Calculated properties

- CoNi (R-3m), (0001) surface, 8.0 Å film: MACE-MPA-0 (machine-learned potential) specific surface energy 1.94 J/m^2
- HfTiSi4 (F222), (110) surface, 4.2 Å film: DFT (PBEsol) specific surface energy 2.14 J/m^2
- orthorhombic SrLa5In6 (Immm, no. 71), (100) face, film thickness 8.3 Å: DFT (r2SCAN) specific surface energy 0.80 J/m^2
- tetragonal ordered GaAs0.8Sb0.2 (I-4m2, no. 119), (100) face, film thickness 6.1 Å: hybrid DFT (HSE06) specific surface energy 0.66 J/m^2
- trigonal Ti2CoNi2Si4 (P3m1, no. 156), (11-20) face, film thickness 7.7 Å: SevenNet-0 (machine-learned potential) specific surface energy 1.47 J/m^2
- tetragonal PtCu (I41/amd, no. 141), (001) face, film thickness 3.8 Å: WC (remark: doubtful: it includes the strain energy of another functional's geometry) specific surface energy 2.12 J/m^2
- tetragonal Hf5Fe4Cu (P4/mmm, no. 123), (101) face, film thickness 12.1 Å: MACE-MPA-0 (machine-learned potential) specific surface energy 2.35 J/m^2
- trigonal Cd2HgSSe2 (P3m1, no. 156), (11-20) face, film thickness 6.4 Å: DFT-LDA specific surface energy 0.43 J/m^2